1. Ca3BiVO7 [I4mm]: rSCAN (remark: doubtful: it includes the strain energy of another functional's geometry) formation energy per atom -2.44 eV/atom
2. Ni2MoWSi8 [C222]: WC (remark: doubtful: it includes the strain energy of another functional's geometry) formation energy per atom -0.08 eV/atom
3. Cd2SSe [R3m]: r2SCAN (remark: doubtful: it includes the strain energy of another functional's geometry) formation energy per atom -0.76 eV/atom
4. RhNiAuZn [No. 216]: PET-OMat-S (machine-learned potential) formation energy per atom -0.09 eV/atom